According to HSE06, the (100) surface of monoclinic ClHg2P3 (C2/c) (top layer Hg, then P, from the bulk band edges) has an ionization potential of 5.78 eV.

According to HSE06, the (001) surface of orthorhombic BiO4V (top layer O, then O and BiV, from the bulk band edges) has an ionization potential of 8.24 eV.

According to r2SCAN+rVV10, the (110) surface of CuMg2InSe4 (Cm) (ending in Se over Mg, Se and In, from the bulk band edges) has an ionization potential of 4.48 eV.

According to HSE06, the (211) surface of orthorhombic F2Ge (Pnma) (top layer a half-occupied layer of F, then F, from the bulk band edges) has an ionization potential of 7.56 eV.

At the HSE06 level, the (110) surface of orthorhombic Cl7Cu2Rb3 (Ccce) (top layer Cl (out of RbCl2), then RbCl (out of RbCl2) and Cl, from the bulk band edges) shows an ionization potential of 7.52 eV.

At the HSE06 level, the (110) surface of tetragonal CdHg2MgS4 (I-42m) (top layer Hg2S2, then MgCdS2, from the bulk band edges) shows an ionization potential of 6.79 eV.

At the HSE06 level, the (001) surface of monoclinic CdO6Sr2W (P21/c) (top layer a half-occupied layer of Sr, then O, from the bulk band edges) shows an ionization potential of 4.91 eV.

At the r2SCAN+U level, the (101) surface of tetragonal CaF8LiU (I-4) (top layer F, then F and F, from the bulk band edges) shows an ionization potential of 8.45 eV.

At the r²SCAN level, the (110) surface of monoclinic Ca2O2Sb2Se3 (C2/m) (top layer Se, then SbO, from the bulk band edges) shows an ionization potential of 4.25 eV.

At the HSE06 level, the (110) surface of diopside (CaMgO6Si2) (C2/c) (top layer O (out of SiO2), then SiO (out of SiO2) and O, from the bulk band edges) shows an ionization potential of 9.39 eV.

At the r²SCAN level, the (103) surface of tetragonal ordered BeSe0.5S0.5 (I-42d) (top layer a half-occupied layer of Be, then S, from the bulk band edges) shows an ionization potential of 6.55 eV.

According to r2SCAN+rVV10, the (11-20) surface of rhombohedral Br6CdRb4 (R-3c) (top layer 2 Rb, then 2 Br, from the bulk band edges) has an ionization potential of 5.88 eV.